First-principles data

PBEsol+DMFT predicts that TaMoC2 (P-6m2) has a largest lasting magnetic moment of any d shell in the paramagnetic regime of 0.069 μB, a largest instantaneous d-shell magnetic moment of 1.707 μB and a QP mass enhancement of 1.024.